At the the study of doping limits (r2SCAN+rVV10, against HSE06's band edges) level, Ba₂BiInS₅ (Cmc2₁) shows a n-type doping limit below the conduction-band bottom of 0.36 eV. According to DFT-r2SCAN, the (10-11) surface of PrEu (P-6m2) has a surface energy of 0.67 J/m². At the DFT-HSE06 level, ST12 Ge shows a calculated least direct gap of 0.97 eV, a calculated band gap with spin-orbit coupling of 0.93 eV, a density of 5.81 g/cm³ and an energy above competing phases of 167 meV/atom. As measured, it has a density of 5880 kg/m³, or 5.88 g/cm³ (γ, tP12, metastable, decompressed from high pressure). According to DFT-r2SCAN, the Hf₄N₅ (101) surface (C2/m) has a work function of 2.81 eV. According to r2SCAN+rVV10, CuAu₂AsSe₄ (I4̄) has a density of 7.43 g/cm³, an energy above competing phases of 142 meV/atom, a cohesive energy of 3.17 eV/atom and a states at Fermi level of 0.25 per eV per atom. According to r2SCAN+rVV10, Pr₁₂Ni₆Bi (Im3̄) has a formation energy of -0.28 eV per atom. According to a search for surface states (r2SCAN), ZnAl2GeN4 (Pmn21) (face: (1 1 0)) has a calculated part of the gap that surface states fill of 0.59 eV, a calculated reach of filled surface states into the gap of 0.33 eV and a calculated reach of empty surface states into the gap of 0.26 eV. According to r2SCAN+rVV10, NaCHN₄·H₂O (Pmma) has a bulk modulus of 30 GPa.